DFT results

Calculations on the aqueous-phase hydrolysis of the V-O linkage by water in the VO(OH)<sub>2</sub>-OVO(OH)<sub>2</sub> cluster representing V<sub>2</sub>O<sub>5</sub> (3 further explicit waters, in pure water, hydrolysis) with ωB97M-V/SMD//B3LYP-D4 (remark: this method missed its lab check; the change with temperature is unreliable; the metal has fewer neighbors than in many solids, so may react far more easily than its film; the metal may hold too few waters; ωB97M-V's barriers on metals are below measured ones; forms with a further bridge, which can be much lower, were left out) yield a free energy of activation ΔG<sub>act</sub> (80 °C, max. rise from reactants or any prior minimum) of 78.9 kJ/mol, a log10 k (Eyring, per bond, k in s⁻¹, 80 °C, pure water) of 1.2, a free energy of activation ΔG<sub>act</sub> (160 °C, max. rise from reactants or any prior minimum) of 96.0 kJ/mol and a log10 k (Eyring, per bond, k in s⁻¹, 160 °C, pure water) of 1.4.
Calculations on the point defect Va<sub>Si</sub> in hafnium silicate in I4<sub>1</sub>/amd (charge -2, spin 1, about C2 symmetry, nucleus: Hf with 8 O at 1.93 to 2.37 Å, 4.42 Å from the atom with the most spin, mean of 2 alike) with hybrid DFT (HSE06) (remark: this charge is never the stable one) yield a spin density integrated over the atom's Voronoi cell of 0.002 electrons and a N<sub>d</sub>↑ − N<sub>d</sub>↓ in the atom's PAW sphere of 0.002 electrons.